Simulation summary

Within LDA, Hf₂ZrTiS₄Se₄ in C2/m (remark: doubtful: it includes the strain energy of another functional's geometry) is found to have an energy relative to the composition-weighted average of HfZrS₂Se₂ and HfTiS₂Se₂ in their P2/m forms of 5.463 meV/atom.